Relaxed structures from a DFT study of a Si vacancy near the interface of pseudomorphic Si0.5Ge0.5 on Si(001)

They can include metastable forms and reference structures, such as a clean host or a free molecule. Learned potentials proposed many of the starting structures, and made any amorphous part.

A periodic cell (Ge60Si179, charge -2), relaxed in r2SCAN:
239
Lattice="12.174 0 0 0 12.174 0 0 0 33.1968" pbc="T T T"
Si 6.639 4.242 0.646
Ge 10.302 5.465 0.637
Ge 7.871 0.578 0.672
Si 11.564 1.805 0.666
Si 3.02 3.014 0.719
Ge 1.803 6.663 0.7
Si 5.433 7.956 0.673
Ge 9.079 9.152 0.675
Ge 0.599 10.301 0.685
Si 4.237 11.561 0.714
Ge 6.049 6.095 2.031
Ge 0.006 0.011 2.104
Si 3.633 1.201 2.103
Ge 7.228 2.44 2.094
Ge 10.97 3.626 2.079
Si 2.393 4.812 2.099
Ge 9.758 7.31 2.109
Si 1.205 8.49 2.113
Si 4.871 9.755 2.088
Si 8.455 10.95 2.111
Si 1.845 0.609 3.509
Si 5.427 1.786 3.511
Ge 9.107 3.034 3.508
Si 0.603 4.255 3.507
Ge 4.21 5.472 3.491
Ge 7.876 6.719 3.511
Si 11.611 7.873 3.505
Ge 3.036 9.144 3.502
Si 6.662 10.355 3.505
Ge 10.296 11.549 3.496
Ge 1.211 2.428 4.936
Ge 4.851 3.618 4.938
Si 0.01 6.063 4.881
Si 3.636 7.303 4.897
Si 7.273 8.555 4.889
Ge 10.979 9.697 4.899
Si 2.456 11.002 4.902
Si 6.071 12.169 4.897
Ge 9.714 1.208 4.983
Ge 8.485 4.868 4.954
Si 7.843 0.616 6.326
Ge 10.383 5.475 6.343
Ge 1.834 6.659 6.309
Ge 5.464 7.903 6.289
Ge 9.111 9.086 6.319
Ge 0.634 10.417 6.33
Si 4.258 11.596 6.278
Si 11.567 1.815 6.371
Si 3.027 3.057 6.362
Si 6.678 4.219 6.351
Ge 3.658 1.22 7.746
Si 7.263 2.417 7.719
Si 10.991 3.627 7.726
Si 2.463 4.853 7.749
Ge 1.204 8.526 7.738
Ge 4.854 9.781 7.703
Ge 8.55 10.989 7.723
Si 0.009 0.041 7.785
Ge 6.084 6.054 7.755
Si 9.72 7.28 7.758
Ge 9.131 3.02 9.084
Si 7.925 6.698 9.13
Si 10.384 11.552 9.144
Si 1.824 0.623 9.165
Si 5.488 1.869 9.152
Ge 0.632 4.242 9.162
Si 4.25 5.448 9.156
Ge 11.529 7.906 9.183
Ge 3.038 9.157 9.184
Ge 6.704 10.374 9.156
Si 4.848 3.648 10.546
Ge 8.527 4.878 10.527
Si 2.417 11.006 10.547
Ge 6.121 0.07 10.586
Ge 9.75 1.189 10.559
Si 1.279 2.422 10.581
Si 0.047 6.084 10.569
Ge 3.676 7.272 10.59
Ge 7.329 8.507 10.574
Si 10.929 9.761 10.56
Ge 0.601 10.373 11.947
Si 7.952 0.63 12.023
Ge 11.62 1.814 11.981
Si 3.07 3.054 11.973
Ge 6.683 4.231 11.969
Ge 10.386 5.5 11.957
Si 1.837 6.646 11.976
Si 5.509 7.895 11.981
Si 9.143 9.196 11.972
Ge 4.232 11.611 11.967
Si 3.674 1.267 13.375
Si 7.357 2.437 13.396
Ge 10.983 3.666 13.423
Si 2.458 4.859 13.376
Ge 6.086 6.093 13.428
Ge 9.718 7.355 13.378
Ge 1.244 8.495 13.354
Ge 4.916 9.738 13.361
Si 8.587 10.996 13.378
Si 0.009 12.163 13.403
Ge 1.853 0.626 14.765
Ge 5.513 1.84 14.803
Si 9.129 3.079 14.8
Si 0.663 4.286 14.778
Si 4.241 5.466 14.808
Si 7.939 6.682 14.812
Ge 11.569 7.96 14.82
Ge 3.09 9.089 14.811
Ge 6.768 10.39 14.797
Si 10.386 11.578 14.785
Si 6.132 0.016 16.232
Ge 9.765 1.246 16.194
Ge 1.249 2.48 16.214
Si 4.897 3.69 16.195
Si 8.559 4.886 16.192
Ge 0.048 6.085 16.215
Si 3.689 7.264 16.218
Ge 7.359 8.509 16.227
Si 10.981 9.801 16.211
Ge 2.478 10.964 16.226
Si 7.946 0.609 17.613
Si 11.592 1.869 17.622
Si 3.108 3.074 17.59
Si 6.731 4.288 17.552
Si 10.367 5.483 17.597
Si 1.882 6.717 17.611
Si 5.492 7.907 17.594
Si 9.206 9.154 17.612
Si 0.618 10.368 17.6
Si 4.329 11.58 17.604
Si 3.698 1.242 18.944
Si 7.341 2.468 18.933
Si 6.134 6.093 18.949
Si 0.027 0.027 18.955
Si 11.006 3.702 18.997
Si 2.481 4.886 18.963
Si 9.818 7.324 18.974
Si 1.258 8.546 18.964
Si 4.909 9.741 18.961
Si 8.593 10.964 18.989
Si 1.859 0.634 20.292
Si 5.523 1.849 20.303
Si 9.162 3.071 20.317
Si 4.306 5.491 20.31
Si 7.967 6.715 20.303
Si 3.08 9.155 20.331
Si 6.749 10.346 20.318
Si 0.667 4.344 20.375
Si 11.639 7.936 20.37
Si 10.434 11.553 20.376
Si 6.116 0.012 21.654
Si 9.764 1.232 21.667
Si 1.244 2.455 21.657
Si 4.907 3.665 21.671
Si 8.584 4.906 21.685
Si 3.699 7.305 21.675
Si 7.382 8.528 21.684
Si 2.444 10.996 21.671
Si 0.15 6.195 21.806
Si 11.125 9.751 21.794
Si 7.933 0.607 23.016
Si 11.581 1.85 23.016
Si 3.068 3.042 23.018
Si 6.736 4.287 23.026
Si 10.422 5.537 23.048
Si 5.523 7.944 23.006
Si 9.216 9.138 23.043
Si 4.291 11.551 22.998
Si 1.982 6.902 23.245
Si 0.829 10.275 23.235
Si 12.159 0.002 24.348
Si 4.581 9.638 24.345
Si 3.633 1.192 24.359
Si 7.308 2.433 24.369
Si 10.98 3.675 24.378
Si 2.479 4.883 24.356
Si 6.125 6.115 24.379
Si 9.916 7.372 24.442
Si 8.454 10.927 24.377
Si 2.129 8.826 25.04
Si 6.525 10.279 25.646
Si 1.788 0.601 25.73
Si 5.461 1.806 25.709
Si 9.137 3.044 25.722
Si 0.633 4.295 25.729
Si 4.279 5.477 25.742
Si 7.988 6.724 25.716
Si 11.858 8.02 25.744
Si 10.314 11.54 25.715
Si 3.431 7.381 26.845
Si 2.287 10.755 26.836
Si 7.225 8.512 27.046
Si 6.018 12.115 27.036
Si 9.709 1.196 27.071
Si 1.198 2.444 27.069
Si 4.86 3.63 27.071
Si 8.506 4.867 27.077
Si 12.151 6.11 27.093
Si 10.917 9.713 27.087
Si 5.309 7.896 28.283
Si 4.118 11.457 28.279
Si 7.851 0.577 28.401
Si 11.542 1.818 28.427
Si 3.023 3.029 28.429
Si 6.671 4.245 28.428
Si 10.326 5.467 28.433
Si 1.823 6.669 28.42
Si 9.057 9.124 28.41
Si 0.573 10.361 28.407
Si 3.596 1.136 29.709
Si 5.995 6.101 29.713
Si 4.803 9.706 29.705
Si 7.263 2.402 29.779
Si 10.927 3.637 29.792
Si 2.416 4.856 29.793
Si 9.682 7.299 29.772
Si 1.184 8.517 29.754
Si 8.475 10.948 29.781
Si 12.156 12.167 29.788
Si 1.809 0.592 31.149
Si 5.409 1.78 31.106
Si 9.094 3.014 31.139
Si 0.592 4.238 31.145
Si 7.829 6.692 31.1
Si 11.527 7.911 31.114
Si 3.011 9.118 31.122
Si 6.62 10.329 31.098
Si 10.318 11.563 31.129
Si 4.234 5.464 31.15
Si 9.735 1.206 32.508
Si 1.213 2.42 32.52
Si 4.815 3.614 32.497
Si 8.435 4.85 32.461
Si 12.146 6.084 32.463
Si 3.638 7.309 32.498
Si 7.233 8.514 32.475
Si 10.925 9.735 32.476
Si 2.446 10.941 32.506
Si 6.016 12.142 32.482

A periodic cell (Ge60Si179, charge -1, net moment 1 μB), relaxed in r2SCAN:
239
Lattice="12.174 0 0 0 12.174 0 0 0 33.1968" pbc="T T T"
Ge 10.325 5.499 0.646
Ge 7.901 0.625 0.669
Si 11.577 1.849 0.657
Si 3.028 3.049 0.716
Si 6.656 4.289 0.654
Ge 1.82 6.694 0.706
Si 5.452 7.986 0.677
Ge 9.106 9.185 0.688
Ge 0.616 10.335 0.69
Si 4.253 11.595 0.718
Ge 6.063 6.13 2.044
Ge 0.013 0.048 2.098
Si 3.639 1.232 2.102
Ge 7.236 2.475 2.095
Ge 10.98 3.655 2.085
Si 2.401 4.839 2.104
Ge 9.775 7.34 2.119
Si 1.217 8.519 2.117
Si 4.882 9.783 2.088
Si 8.471 10.988 2.11
Si 1.852 0.631 3.507
Si 5.436 1.807 3.509
Ge 9.116 3.058 3.511
Si 0.613 4.275 3.512
Ge 4.221 5.49 3.494
Ge 7.891 6.744 3.518
Si 11.627 7.895 3.512
Ge 3.049 9.163 3.504
Si 6.676 10.38 3.501
Ge 10.31 11.574 3.498
Si 6.073 0.011 4.895
Ge 1.214 2.443 4.938
Ge 4.856 3.632 4.939
Si 0.017 6.079 4.886
Si 3.641 7.318 4.899
Si 7.28 8.577 4.89
Ge 10.985 9.716 4.901
Si 2.459 11.018 4.9
Ge 9.716 1.226 4.984
Ge 8.49 4.886 4.959
Si 7.845 0.623 6.326
Ge 10.389 5.483 6.347
Ge 1.841 6.666 6.312
Ge 5.471 7.911 6.288
Ge 9.118 9.097 6.321
Ge 0.641 10.424 6.332
Si 4.262 11.603 6.276
Si 11.57 1.822 6.372
Si 3.032 3.062 6.362
Si 6.682 4.226 6.352
Ge 3.655 1.221 7.745
Si 7.261 2.419 7.719
Si 10.99 3.63 7.728
Si 2.463 4.854 7.75
Ge 1.202 8.528 7.739
Ge 4.85 9.782 7.702
Ge 8.546 10.992 7.725
Si 0.005 0.043 7.784
Ge 6.082 6.057 7.755
Si 9.718 7.284 7.759
Ge 9.13 3.014 9.084
Si 7.923 6.691 9.129
Si 10.381 11.546 9.143
Si 1.821 0.617 9.164
Si 5.486 1.861 9.151
Ge 0.633 4.234 9.162
Si 4.249 5.44 9.157
Ge 11.529 7.898 9.185
Ge 3.037 9.148 9.184
Ge 6.7 10.364 9.156
Si 4.841 3.635 10.547
Ge 8.52 4.866 10.527
Si 2.407 10.994 10.543
Ge 6.111 0.057 10.583
Ge 9.742 1.179 10.557
Si 1.273 2.41 10.581
Si 0.041 6.07 10.57
Ge 3.664 7.257 10.591
Ge 7.314 8.491 10.575
Si 10.919 9.749 10.558
Ge 0.592 10.353 11.944
Si 7.942 0.608 12.017
Ge 11.612 1.794 11.978
Si 3.064 3.032 11.974
Ge 6.677 4.208 11.97
Ge 10.381 5.477 11.957
Si 1.829 6.621 11.981
Si 5.496 7.868 11.985
Si 9.131 9.173 11.967
Ge 4.221 11.59 11.963
Si 3.663 1.241 13.376
Si 7.347 2.409 13.395
Ge 10.971 3.637 13.424
Si 2.443 4.828 13.383
Ge 6.063 6.058 13.433
Ge 9.703 7.328 13.372
Ge 1.226 8.47 13.351
Ge 4.893 9.713 13.355
Si 8.568 10.969 13.369
Si 12.168 12.14 13.397
Ge 1.838 0.593 14.76
Ge 5.504 1.806 14.802
Si 9.12 3.037 14.8
Si 0.649 4.245 14.786
Si 4.223 5.416 14.824
Si 7.924 6.646 14.801
Ge 11.554 7.927 14.817
Ge 3.071 9.055 14.809
Ge 6.744 10.363 14.784
Si 10.369 11.538 14.772
Ge 9.749 1.191 16.191
Ge 1.229 2.432 16.225
Si 4.868 3.627 16.219
Si 8.531 4.844 16.179
Ge 0.024 6.047 16.209
Si 3.663 7.224 16.215
Ge 7.332 8.477 16.202
Si 10.961 9.767 16.204
Ge 2.453 10.928 16.221
Si 6.116 12.154 16.231
Si 7.934 0.559 17.616
Si 11.576 1.783 17.626
Si 3.079 2.989 17.628
Si 6.712 4.239 17.553
Si 10.338 5.432 17.58
Si 1.856 6.667 17.609
Si 5.474 7.87 17.574
Si 9.172 9.121 17.587
Si 0.597 10.324 17.6
Si 4.303 11.55 17.592
Si 7.317 2.414 18.933
Si 6.104 6.056 18.931
Si 9.763 7.284 18.93
Si 4.89 9.713 18.922
Si 3.64 1.139 19.011
Si 10.958 3.622 18.954
Si 2.451 4.828 18.96
Si 1.233 8.5 18.956
Si 8.587 10.912 18.998
Si 0.021 12.128 19
Si 5.49 1.811 20.299
Si 9.143 3 20.315
Si 0.621 4.205 20.316
Si 4.281 5.454 20.299
Si 7.932 6.677 20.287
Si 11.579 7.878 20.316
Si 3.075 9.134 20.296
Si 6.712 10.325 20.289
Si 1.83 0.452 20.43
Si 10.436 11.46 20.419
Si 3.654 7.295 21.626
Si 7.31 8.505 21.643
Si 6.102 12.163 21.643
Si 9.773 1.167 21.678
Si 1.223 2.366 21.675
Si 4.875 3.64 21.658
Si 8.54 4.85 21.653
Si 0.033 6.063 21.657
Si 11.112 9.622 21.846
Si 2.359 10.736 21.87
Si 7.92 0.591 23.011
Si 3.016 3.115 23.008
Si 6.699 4.269 23.007
Si 10.372 5.449 23.01
Si 1.763 6.968 22.986
Si 5.468 7.934 22.993
Si 9.135 9.098 23.005
Si 4.258 11.584 22.981
Si 11.614 1.672 23.056
Si 0.917 9.435 23.686
Si 3.625 1.253 24.345
Si 2.382 5.031 24.301
Si 7.303 2.435 24.356
Si 10.98 3.588 24.351
Si 6.075 6.109 24.351
Si 9.743 7.293 24.375
Si 4.864 9.779 24.351
Si 8.529 10.941 24.366
Si 0.059 11.909 24.373
Si 11.636 8.145 25.493
Si 2.88 9.255 25.5
Si 1.793 0.639 25.701
Si 5.456 1.855 25.701
Si 9.127 3.061 25.71
Si 0.598 4.34 25.682
Si 4.218 5.536 25.684
Si 7.899 6.711 25.713
Si 6.688 10.365 25.716
Si 10.342 11.587 25.733
Si 12.168 6.256 26.929
Si 3.551 7.422 26.936
Si 1.202 2.5 27.038
Si 4.845 3.699 27.044
Si 2.421 10.993 27.036
Si 6.069 0.027 27.061
Si 9.724 1.246 27.074
Si 8.512 4.894 27.064
Si 7.284 8.541 27.07
Si 10.916 9.751 27.064
Si 7.891 0.639 28.426
Si 11.562 1.875 28.41
Si 3.028 3.082 28.41
Si 6.674 4.291 28.414
Si 10.367 5.567 28.353
Si 1.797 6.761 28.365
Si 5.401 7.959 28.354
Si 9.102 9.157 28.437
Si 0.589 10.387 28.396
Si 4.241 11.59 28.414
Si 10.957 3.724 29.74
Si 2.416 4.93 29.743
Si 6.033 6.132 29.739
Si 0 0.04 29.768
Si 3.632 1.25 29.769
Si 7.277 2.465 29.784
Si 9.713 7.33 29.778
Si 1.2 8.569 29.762
Si 4.848 9.762 29.764
Si 8.498 10.991 29.789
Si 1.822 0.636 31.148
Si 5.447 1.856 31.148
Si 9.126 3.088 31.111
Si 0.609 4.298 31.119
Si 4.234 5.515 31.134
Si 7.865 6.727 31.117
Si 11.548 7.95 31.122
Si 3.029 9.161 31.135
Si 6.665 10.373 31.136
Si 10.345 11.607 31.125
Si 6.038 0.017 32.498
Si 9.757 1.264 32.484
Si 1.222 2.472 32.504
Si 4.824 3.681 32.512
Si 8.46 4.888 32.474
Si 12.168 6.123 32.467
Si 3.652 7.346 32.502
Si 7.264 8.547 32.494
Si 10.944 9.777 32.478
Si 2.459 10.986 32.511

A periodic cell (Ge60Si179, charge -1, net moment 1 μB), relaxed in r2SCAN:
239
Lattice="12.174 0 0 0 12.174 0 0 0 33.1968" pbc="T T T"
Si 6.661 4.237 0.647
Ge 7.902 0.573 0.671
Si 11.585 1.797 0.662
Si 3.036 3 0.717
Ge 10.333 5.453 0.651
Ge 1.824 6.651 0.705
Si 5.457 7.943 0.673
Ge 9.107 9.144 0.684
Ge 0.62 10.292 0.691
Si 4.26 11.55 0.712
Ge 6.068 6.085 2.036
Ge 0.022 0.005 2.104
Si 3.65 1.189 2.102
Ge 7.247 2.433 2.093
Ge 10.992 3.612 2.086
Si 2.41 4.798 2.101
Ge 9.78 7.301 2.116
Si 1.223 8.48 2.117
Si 4.889 9.743 2.086
Si 8.476 10.944 2.113
Si 1.861 0.601 3.509
Si 5.443 1.778 3.509
Ge 9.123 3.028 3.51
Si 0.621 4.245 3.512
Ge 4.226 5.462 3.492
Ge 7.893 6.713 3.514
Si 11.629 7.866 3.511
Ge 3.053 9.135 3.503
Si 6.679 10.349 3.502
Ge 10.313 11.543 3.499
Ge 1.224 2.418 4.938
Ge 4.864 3.609 4.938
Si 0.023 6.054 4.884
Si 3.648 7.294 4.897
Si 7.285 8.55 4.889
Ge 10.991 9.691 4.902
Si 2.467 10.993 4.902
Si 6.081 12.161 4.896
Ge 9.724 1.201 4.985
Ge 8.496 4.862 4.957
Si 7.851 0.61 6.326
Ge 10.392 5.471 6.345
Ge 1.844 6.654 6.31
Ge 5.474 7.897 6.289
Ge 9.12 9.083 6.32
Ge 0.644 10.412 6.332
Si 4.268 11.59 6.277
Si 11.575 1.809 6.372
Si 3.038 3.05 6.362
Si 6.688 4.214 6.352
Ge 3.663 1.212 7.746
Si 7.268 2.411 7.719
Si 10.994 3.622 7.726
Si 2.469 4.846 7.748
Ge 1.209 8.52 7.739
Ge 4.859 9.774 7.703
Ge 8.553 10.983 7.725
Si 0.012 0.034 7.785
Ge 6.09 6.05 7.755
Si 9.724 7.276 7.759
Ge 9.133 3.017 9.084
Si 7.928 6.697 9.132
Si 10.385 11.55 9.146
Si 1.826 0.619 9.164
Si 5.491 1.864 9.152
Ge 0.633 4.239 9.159
Si 4.253 5.443 9.155
Ge 11.532 7.905 9.184
Ge 3.042 9.153 9.184
Ge 6.706 10.369 9.157
Si 4.846 3.643 10.544
Ge 8.525 4.874 10.527
Si 2.414 11.002 10.545
Ge 6.118 0.065 10.587
Ge 9.745 1.186 10.56
Si 1.274 2.419 10.575
Si 0.045 6.08 10.567
Ge 3.675 7.266 10.588
Ge 7.328 8.505 10.579
Si 10.927 9.758 10.562
Ge 0.597 10.373 11.948
Si 7.945 0.628 12.025
Ge 11.614 1.813 11.978
Si 3.061 3.054 11.965
Ge 6.679 4.227 11.969
Ge 10.383 5.5 11.955
Si 1.833 6.644 11.973
Si 5.506 7.889 11.981
Si 9.141 9.198 11.978
Ge 4.226 11.608 11.966
Ge 1.234 8.492 13.35
Si 3.656 1.269 13.367
Si 7.344 2.433 13.4
Ge 10.976 3.665 13.419
Si 2.449 4.857 13.372
Ge 6.077 6.085 13.43
Ge 9.71 7.351 13.379
Ge 4.905 9.732 13.357
Si 8.582 11.001 13.386
Si 0 12.165 13.402
Ge 1.839 0.632 14.765
Ge 5.484 1.846 14.795
Si 9.122 3.078 14.796
Si 0.653 4.29 14.774
Si 4.227 5.463 14.808
Si 7.93 6.674 14.812
Ge 11.561 7.959 14.819
Ge 3.077 9.086 14.808
Ge 6.754 10.387 14.79
Si 10.382 11.59 14.795
Si 6.091 0.015 16.209
Ge 9.765 1.266 16.21
Ge 1.239 2.49 16.215
Si 4.872 3.688 16.203
Si 8.549 4.876 16.193
Ge 0.037 6.085 16.215
Si 3.668 7.26 16.216
Ge 7.339 8.501 16.219
Si 10.967 9.801 16.207
Ge 2.457 10.962 16.216
Si 6.714 4.283 17.548
Si 7.903 0.623 17.568
Si 3.081 3.085 17.611
Si 10.358 5.477 17.598
Si 1.864 6.714 17.618
Si 5.472 7.899 17.587
Si 9.187 9.148 17.599
Si 0.601 10.37 17.596
Si 4.299 11.567 17.6
Si 11.597 1.914 17.652
Si 0.009 0.037 18.941
Si 3.678 1.232 18.938
Si 7.328 2.461 18.921
Si 6.112 6.086 18.941
Si 8.512 10.973 18.921
Si 2.467 4.903 19
Si 9.796 7.311 18.961
Si 1.228 8.544 18.963
Si 4.853 9.716 18.958
Si 11.035 3.76 19.062
Si 1.839 0.638 20.296
Si 5.508 1.837 20.29
Si 9.152 3.081 20.301
Si 4.301 5.507 20.333
Si 7.943 6.707 20.281
Si 6.697 10.334 20.284
Si 10.325 11.616 20.269
Si 11.608 7.927 20.365
Si 3.05 9.065 20.358
Si 0.695 4.466 20.507
Si 9.736 1.243 21.65
Si 7.295 8.509 21.642
Si 10.915 9.791 21.609
Si 2.42 10.948 21.636
Si 6.087 12.165 21.636
Si 1.25 2.478 21.668
Si 4.899 3.649 21.653
Si 8.57 4.903 21.657
Si 3.536 7.193 21.775
Si 0.213 6.409 22.037
Si 7.91 0.6 22.996
Si 11.577 1.833 22.995
Si 3.076 3.055 23.034
Si 6.73 4.265 23.005
Si 10.403 5.526 23.029
Si 5.451 7.863 22.961
Si 9.118 9.121 22.993
Si 0.573 10.32 22.969
Si 4.254 11.54 22.988
Si 1.033 8.236 23.999
Si 2.433 5.006 24.164
Si 3.658 1.192 24.345
Si 4.829 9.677 24.314
Si 8.491 10.936 24.349
Si 12.157 12.153 24.34
Si 7.31 2.424 24.356
Si 10.974 3.662 24.361
Si 6.065 6.068 24.358
Si 9.673 7.293 24.383
Si 2.91 8.945 25.486
Si 0.684 4.28 25.625
Si 1.818 0.575 25.687
Si 5.478 1.798 25.704
Si 9.142 3.027 25.707
Si 4.211 5.421 25.651
Si 7.867 6.67 25.729
Si 11.546 7.88 25.655
Si 6.65 10.307 25.692
Si 10.327 11.543 25.701
Si 2.385 10.829 26.933
Si 1.218 2.433 27.022
Si 4.857 3.628 27.044
Si 12.169 6.056 27.023
Si 3.611 7.257 26.991
Si 10.948 9.706 27.038
Si 9.731 1.195 27.067
Si 8.511 4.842 27.071
Si 7.272 8.5 27.069
Si 6.069 12.135 27.052
Si 4.209 11.485 28.345
Si 7.895 0.575 28.416
Si 11.574 1.81 28.401
Si 3.034 3.014 28.403
Si 6.679 4.225 28.418
Si 10.352 5.451 28.407
Si 1.811 6.67 28.395
Si 5.425 7.88 28.385
Si 9.117 9.101 28.408
Si 0.603 10.313 28.387
Si 3.624 1.157 29.731
Si 7.285 2.398 29.782
Si 10.954 3.624 29.774
Si 2.427 4.846 29.764
Si 6.055 6.059 29.759
Si 9.725 7.274 29.769
Si 1.208 8.499 29.763
Si 4.843 9.702 29.75
Si 8.515 10.93 29.776
Si 0.012 12.149 29.756
Si 1.828 0.575 31.14
Si 5.441 1.78 31.12
Si 9.123 3.01 31.131
Si 0.613 4.23 31.133
Si 4.244 5.452 31.143
Si 7.883 6.672 31.122
Si 11.553 7.894 31.122
Si 3.033 9.106 31.134
Si 6.669 10.319 31.117
Si 10.356 11.547 31.118
Si 9.765 1.196 32.495
Si 1.232 2.409 32.509
Si 4.832 3.61 32.502
Si 8.475 4.832 32.477
Si -0.001 6.068 32.467
Si 3.659 7.293 32.502
Si 7.268 8.499 32.486
Si 10.952 9.724 32.478
Si 2.464 10.933 32.51
Si 6.047 12.135 32.488
